Simulation summary

Q: What does rev-vdW-DF2 give for *CH₃CHC → *CH₂CHC + *H on the Al/Sc-terminated Al₃Sc(111) facet (remark: this method missed its lab check)?
A: The ETS − EIS, with the adsorbed reactant as initial state is 0.71 eV.

Q: What does DFT (r2SCAN) give for H interstitial in amorphous In-Ga-O (In:Ga = 1:1) (q = -1, hydroxyl with O–Ga = 1.92 Å and O–In = 2.14 Å, next O at 1.6 Å from H) (remark: a learned potential made the glass; this method's wavenumbers just missed their lab check)?
A: The harmonic O–H stretch wavenumber is 2849 cm^-1, the O-H bond length is 1.007 Å and the Bader charge of the hydrogen atom is 0.62 e.

Q: What does HSE06 on r²SCAN geometries give for an O atom (bonded to 2 Ga and 1 Zn; 3.43 Å from the defect) at interstitial H (charge +1; as a hydroxyl; nearest metals Ga at 2.5 Å, Zn at 2.5 Å, Zn at 2.7 Å, Ga at 2.7 Å and Ga at 2.8 Å) in am-InGaZnO₄ (remark: such values missed their lab check; a learned potential made the glass; includes a lasting rearrangement of the glass)?
A: The ¹⁷O quadrupolar coupling constant C_Q is 5.08 MHz.

Q: What does binary-encounter-Bethe (BEB) theory on Hartree-Fock orbitals with an ωB97M-V threshold give for gaseous B(CH2SiMe3)Cl2 (name: dichloro(trimethylsilylmethyl)borane) (remark: not checked against measurements)?
A: The total electron-impact ionization cross section at 100 eV is 21.0 Å², the total electron-impact ionization cross section at 200 eV is 16.4 Å², the total electron-impact ionization cross section at 500 eV is 9.44 Å² and the total electron-impact ionization cross section at 1000 eV is 5.68 Å².

Task: estimate the PBEsol ΔSCF on r²SCAN+rVV10 geometries result for an N atom (bonded to 2 C and Si, and to Si of the surface) of intact adsorbed trimethyl(pyrrolidino)silane on dried amorphous SiO2, with strained, exposed Si and 1.4 free OH per nm² (coverage 0.69 per nm²) (remark: its lab check passed, but had no case like this; one small patch, and a learned potential made the glass; the surface is metastable, as it has a lower form).
Answer: nitrogen 1s ionisation energy referred to the adsorbate-free surface's vacuum level after calibration against a single measured line 406.00 eV

Task: estimate the hybrid DFT (HSE06) result for B on Si's site next to interstitial Mn in diamond cubic Si (Fd-3m) (charge +1, spin 5/2, about C3v symmetry, nucleus: Si with 1 B at 2.09 Å and 3 Si at 2.39 Å, 4.3 Å from the atom with the most spin) (remark: the isotropic part lacks core polarization).
Answer: ²⁹Si A-tensor principal component of least magnitude -5.77 MHz, middle principal silicon-29 HFC value by magnitude -5.77 MHz and largest-magnitude principal component of A(²⁹Si) -7.31 MHz

Q: What does PBE0-D3(BJ)//ωB97X-D3(BJ) give for gaseous MoO2Cl2(NMe3) (name: dichlorodioxo(trimethylamine)molybdenum) (remark: not checked against measurements)?
A: The IE_v is 10.24 eV, the AIE (cation is a loosely bound fragment complex) is 8.01 eV, the electron affinity (vertical) is 1.68 eV, the electron affinity (adiabatic) is 2.22 eV and the VDE of the anion is 2.57 eV.

Task: estimate the r²SCAN+rVV10 result for the reaction Zn(py)2* + 2 F* → Zn vacancy + ZnF2(py)2(g) (py = pyridine) at a top Zn atom (originally bonded to 5 F) on ZnF2(110) (1.65 nm² cell) (remark: not checked against measurements; a state may be metastable).
Answer: energy change on desorption of the etch product 4.18 eV

Task: estimate the hybrid DFT (HSE06) result for the F–H complex (F_O–Hᵢ) in m-hafnium(IV) oxide (O site in a shell of 3 Hf, mean radius 2.08 Å, charge states +2 and +1 with net moments of 0 μB and 1 μB respectively) (remark: one charge is never the lowest (negative U); the pair isn't bound at some charges).
Answer: (+1/+2) CTL above the VBM 5.32 eV and (+1/+2) CTL below the CBM 0.40 eV

Task: estimate the hybrid DFT (HSE06) result for Y-doped ferroelectric ZrO₂ (Pca21, 12.5% cation substitution, 3.12% of O sites vacant for charge compensation) with dopants filling adjacent (001) cation planes one after another (zero external stress, Zr₂₈Y₄O₆₂ periodic cell, one domain, index 1 for the long axis and 3 for the polar axis, pointing along P relative to fluorite) (remark: not checked against measurements; the polar phase is strongly distorted).
Answer: elastic tensor component C44 66 GPa, elastic tensor component C55 58 GPa and elastic tensor component C66 77 GPa

Task: estimate the LAK on r²SCAN geometries result for 3C-SiC (F-43m) with N on 1.56% of the Si sites (7.6×10²⁰ cm⁻³) (periodic array of neutral dopants, at the undoped r2SCAN lattice, site symmetry 3m, no spin-orbit coupling) (remark: not checked against measurements; other states lie between the host-like edges).
Answer: calculated gap between occupied and unoccupied bands of the doped supercell at the sampled k-points 0.883 eV

Q: What does r²SCAN on r²SCAN+rVV10 geometries give for reacted B2H6 (rearranged) on bare monoclinic ZrO2(-111) (coverage 0.75 per nm²) (remark: other products may be lower)?
A: The vacuum level with the adsorbate relative to that of the adsorbate-free surface is 0.35 eV.